First-principles data

compound & symmetry & system & measured & theory & remark & low-frequency dielectric constant \\
\hline
scheelite-type ZrSiO$_{4}$ & - & at 10 GPa & ZrSiO4 (zircon, I41/amd) at ambient pressure: static permittivity = 12 (293 K) & r²SCAN & - & 14.1 \\
SrSiF$_{6}$ & Fm$\bar{3}$m & - & - & r²SCAN & - & 4.1 \\
GaCuCl$_{4}$ & I$\bar{4}$ & +1% biaxial strain in the (001) plane & - & r²SCAN & - & 4.8 \\
HfMgF$_{6}$ & Fm$\bar{3}$m & - & - & r²SCAN & - & 5.2 \\
orthorhombic LaYO3 & Pnma & at 3 GPa & LaYO3 (Pnma): static permittivity = 29 (film, La2O3 and Y2O3 combined 1:1) & GGA-PBEsol & - & 40.0 \\
CaPdO3 & C2/m & - & - & r2SCAN+D3(BJ)-ATM & - & 20.5 \\
Al$_{3}$ScInN$_{5}$ & R3m & +1.2% uniaxial strain along [0001] & - & r²SCAN & - & 10.1 \\
RbO$_{2}$Cl & Cmcm & - & - & r²SCAN & - & 5.5 \\
WNa$_{3}$O$_{3}$F$_{3}$ & R3 & +2.4% uniaxial strain along [0001] & - & r2SCAN+D3(BJ)-ATM & - & 5.8 \\
VZnAgS$_{2}$O$_{2}$ & C2 & - & - & r²SCAN & - & 11.5 \\
Ba2B2S5 & P1 & - & - & r²SCAN & - & 7.4 \\
B$_{7}$NP$_{6}$ & R3 & - & - & r²SCAN & - & 9.0 \\
Zn$_{4}$S$_{2}$SeTe & Cm & - & - & GGA-PBEsol & doubtful & 10.1 \\
K$_{2}$SeS & P6$_{3}$mc & - & - & r2SCAN+D3(BJ)-ATM & - & 6.1 \\
LiNbO3-type SnZnO$_{3}$ & R3c & - & - & GGA-PBEsol & doubtful & 16.6 \\
SnSeS & I2$_{1}$2$_{1}$2$_{1}$ & - & - & r²SCAN & - & 9.2 \\
Mg$_{2}$Sr$_{3}$BaAs$_{4}$ & Cm & -0.75% uniaxial strain along [001] & - & r²SCAN & - & 14.6 \\
Zn$_{3}$Cd$_{2}$S$_{2}$Se$_{3}$ & Imm2 & +1.5% biaxial strain in the (001) plane, other dimensions held & - & GGA-PBEsol & doubtful & 10.9 \\
GaAl$_{3}$S$_{2}$Te$_{4}$ & P1 & - & - & GGA-PBEsol & - & 10.7 \\
LaNa$_{2}$CsBr$_{6}$ & R3 & - & - & GGA-PBEsol & - & 6.8 \\
SrBaAsBr & R3m & - & - & r²SCAN & - & 12.3 \\
Ag$_{2}$Y$_{2}$Se$_{3}$S & Cm & - & - & GGA-PBEsol & - & 15.2 \\
CaSrNI & P$\bar{3}$m1 & - & - & r²SCAN & - & 14.2 \\
LuMgNO & Pmma & - & - & r²SCAN & - & 49.3 \\